Ge2(SH)2S3 (P-1): calculated and measured properties

Density: calculated: r²SCAN+rVV10 2.71 g/cm³ | measured: 2.652 g/cm³ (triclinic, single crystal, 173 K, calculated from X-ray cell, X-ray diffraction)